{"compound": "Ca3Hg", "space_group": "Pnma", "method": "DFT-r2SCAN", "density [g/cm3]": 3.77}
{"compound": "AlLi3Lu3Si2", "space_group": "P-62m", "method": "DFT-r2SCAN", "density [g/cm3]": 5.97, "energy above the convex hull of competing phases [meV/atom]": 14, "cohesive energy [eV/atom]": 3.91, "DOS at EF [per eV per atom]": 0.17}
{"compound": "Au3NaS2", "space_group": "P-3m1", "method": "r²SCAN+rVV10", "density [g/cm3]": 7.76, "cohesive energy [eV/atom]": 3.40}
{"compound": "hafnium nitride iodide", "space_group": "Pmmn", "method": "rev-vdW-DF2", "density [g/cm3]": 7.41, "energy above the convex hull of competing phases [meV/atom]": -107}